Computed values

FIr2O3 (P-1) was studied in r2SCAN meta-GGA, where its D_calc equals 10.91 g/cm³, its ΔE vs. competing phases equals 137 meV atom⁻¹, its crystal binding energy relative to isolated atoms equals 4.86 eV/atom and its DOS(E_F) equals 0.48 per eV per atom. CCa3Mn (Pmmm) was studied in r2SCAN meta-GGA, where its D_calc equals 2.22 g/cm³, its ΔE vs. competing phases equals 85 meV atom⁻¹, its crystal binding energy relative to isolated atoms equals 3.43 eV/atom and its DOS(E_F) equals 0.64 per eV per atom. N5TaW2 (P31m) was studied in r2SCAN meta-GGA, where its D_calc equals 12.12 g/cm³, its ΔE vs. competing phases equals 79 meV atom⁻¹ and its crystal binding energy relative to isolated atoms equals 6.68 eV/atom. BaCa2F4HMnP (R3m) was studied in r2SCAN meta-GGA, where its D_calc equals 3.80 g/cm³ and its crystal binding energy relative to isolated atoms equals 4.68 eV/atom. Cl9Mn5Te (P-3m1) was studied in r2SCAN+rVV10, where its D_calc equals 3.45 g/cm³, its ΔE vs. competing phases equals 7 meV atom⁻¹ and its crystal binding energy relative to isolated atoms equals 3.64 eV/atom. Within r2SCAN meta-GGA, Mg3O8V2 (Cmce) is found to have a D_calc of 3.52 g/cm³, a ΔE vs. competing phases of -28 meV atom⁻¹ and a crystal binding energy relative to isolated atoms of 5.70 eV/atom. When it is measured, the density is 3.473 g/cm³ (orthorhombic, calculated from X-ray cell). Within r2SCAN meta-GGA, As5Cr3EuTi (P3m1) is found to have a D_calc of 6.49 g/cm³, a ΔE vs. competing phases of 6 meV atom⁻¹, a crystal binding energy relative to isolated atoms of 3.90 eV/atom and a DOS(E_F) of 0.33 per eV per atom. Within r2SCAN+rVV10, MgSbTe (Cm) is found to have a D_calc of 4.67 g/cm³, a ΔE vs. competing phases of 18 meV atom⁻¹, a crystal binding energy relative to isolated atoms of 3.04 eV/atom and a DOS(E_F) of 0.07 per eV per atom. Within r2SCAN meta-GGA, O6RuSi2 (P2_1) is found to have a D_calc of 3.75 g/cm³ and a crystal binding energy relative to isolated atoms of 5.95 eV/atom. O8V5 (Cc) was studied in r2SCAN+U, where its D_calc equals 4.60 g/cm³ and its ΔE vs. competing phases equals 32 meV atom⁻¹. HfAl3Si (Cmcm) was studied in r2SCAN meta-GGA, where its D_calc equals 5.87 g/cm³, its ΔE vs. competing phases equals 152 meV atom⁻¹, its crystal binding energy relative to isolated atoms equals 4.56 eV/atom and its DOS(E_F) equals 0.57 per eV per atom. InSe2Y (R-3m) was studied in r2SCAN+rVV10, where its D_calc equals 5.36 g/cm³, its ΔE vs. competing phases equals 33 meV atom⁻¹ and its crystal binding energy relative to isolated atoms equals 4.60 eV/atom. Within r2SCAN meta-GGA, Zr2AuIn2 (P4/m) is found to have a D_calc of 9.60 g/cm³, a ΔE vs. competing phases of 122 meV atom⁻¹, a crystal binding energy relative to isolated atoms of 4.34 eV/atom and a DOS(E_F) of 0.42 per eV per atom. Ge3MoO6 (C222_1) was studied in r2SCAN+U, where its D_calc equals 4.57 g/cm³ and its ΔE vs. competing phases equals 176 meV atom⁻¹. O5Sn3V (Pmmn) was studied in r2SCAN+U+rVV10, where its D_calc equals 6.12 g/cm³, its ΔE vs. competing phases equals 285 meV atom⁻¹ and its DOS(E_F) equals 0.11 per eV per atom. Within r2SCAN+rVV10, BiPTa7 (C2/m) is found to have a D_calc of 14.99 g/cm³, a ΔE vs. competing phases of 47 meV atom⁻¹, a crystal binding energy relative to isolated atoms of 7.42 eV/atom and a DOS(E_F) of 0.63 per eV per atom.